- half-Heusler NbIrSn, free holes: HSE06 + spin-orbit coupling thermopower S with 1e+18 carriers/cm³ at 600 K 743 μV/K, thermopower S with 1e+19 carriers/cm³ at 600 K 545 μV/K, thermopower S with 1e+20 carriers/cm³ at 600 K 350 μV/K, thermopower S with 1e+21 carriers/cm³ at 600 K 177 μV/K
- diyttrium triselenide (space group Fddd), electron carriers: r²SCAN + spin-orbit coupling thermopower S with 1e+18 carriers/cm³ at 600 K -591 μV/K, thermopower S with 1e+19 carriers/cm³ at 600 K -393 μV/K, thermopower S with 1e+20 carriers/cm³ at 600 K -204 μV/K, thermopower S with 1e+21 carriers/cm³ at 600 K -59 μV/K
- SiAsTe3 (space group R-3), free holes: r²SCAN + spin-orbit coupling (remark: The undoped crystal's own electrons and holes change the coefficient by 10 μV/K or more up to 10¹⁸ per cm³ at 600 K and up to 10¹⁹ at 900 K, and the second set's often at heavier doping and lower temperature too. Those values hang on the gap, and on giving electrons and holes the same relaxation time. r2SCAN usually makes a gap too narrow. HSE06 gives these bands a gap of 0.89 eV) thermopower S with 1e+18 carriers/cm³ at 600 K 598 μV/K, thermopower S with 1e+19 carriers/cm³ at 600 K 418 μV/K, thermopower S with 1e+20 carriers/cm³ at 600 K 222 μV/K, thermopower S with 1e+21 carriers/cm³ at 600 K 63 μV/K
- CaLa4Cu6S10 (space group P-1), free holes: HSE06 + spin-orbit coupling thermopower S with 1e+18 carriers/cm³ at 600 K 600 μV/K, thermopower S with 1e+19 carriers/cm³ at 600 K 404 μV/K, thermopower S with 1e+20 carriers/cm³ at 600 K 220 μV/K, thermopower S with 1e+21 carriers/cm³ at 600 K 79 μV/K